Simulation summary

cubic CaMg3F8 (Pm-3m)
functional: PBEsol
harmonic average of the effective mass of holes over crystal directions: 1.869 m₀

tetragonal AcOCl (P4/nmm)
functional: LDA
theoretical electronic band gap: 4.24 eV

orthorhombic URh2Ge2 (Cmme), As_Ge (5-fold site), on 1 of 12 sublattice sites
functional: PBEsol
remark: not the ground state
density of states within about 0.4 eV of the Fermi energy: 1.662 states/eV per atom
spin polarization near the Fermi level: 61.71 %
total magnetization of the cell: 10.79 Bohr magnetons
max. atomic spin moment ms: 1.792 Bohr magnetons

tetragonal MgAg2SiTe4 (I-42m), (100)-oriented surface, 15.7 Å thick film
functional: r2SCAN
surface energy: 0.46 J m⁻²

MgV3O4F4 (Pm), neutral V vacancy (next to 6 O), 24-atom cell
functional: r²SCAN0
remark: doubtful
theoretical widest band gap in the vicinity of the Fermi level: 2.464 eV

hexagonal CrN2 (P-6m2), (11-20)-oriented surface, 5.4 Å thick film
functional: r²SCAN+rVV10
remark: doubtful
max. atomic spin moment ms: 2.533 Bohr magnetons

SrCaMgAsSb (Cmc21)
functional: LDA
electron band mass: 0.29 m₀

hexagonal Ag5In (P-62m), Pb_In, on 1 of 6 sublattice sites
functional: r²SCAN+SOC
remark: doubtful: it includes the strain energy of another functional's geometry
substitution energy E_sub: 0.76 eV

B2 NiAl (Pm-3m), In_Ni, on 1 of 16 sublattice sites
functional: HSE06
density of states within about 0.4 eV of the Fermi energy: 0.276 states/eV per atom

rhombohedral Nb2Zn3Ga (R-3m), Sc_Nb, on 1 of 8 sublattice sites
functional: PBEsol
substitution energy E_sub: -0.23 eV

monoclinic CaBiS2Br (C2/m), O_S (4-fold site), on 1 of 12 sublattice sites
functional: OFR2
theoretical widest band gap in the vicinity of the Fermi level: 1.934 eV
theoretical energy of the lowest unoccupied state relative to the highest occupied state: 1.934 eV

Ru2Rh (P-3m1), neutral Ru vacancy (next to 12 Ru), 54-atom cell
functional: r2SCAN
density of states within about 0.4 eV of the Fermi energy: 1.015 states/eV per atom

trigonal Co2NiAl3 (P3m1)
functional: PBEsol
B0: 146 GPa

SrAl2Ge2O8 (P-3)
functional: rigid-ion Morse (force field)
B0: 80 GPa

monoclinic SnGePb3Si3 (Cm)
functional: PET-OMAD-S (machine-learned potential)
Debye temperature from elastic wave velocities: 186.9 K

NaLi2Sb (Fm-3m), neutral Sb vacancy, 32-atom cell
functional: HSE06
remark: doubtful
theoretical widest band gap in the vicinity of the Fermi level: 0.308 eV
total magnetization of the cell: 1 Bohr magnetons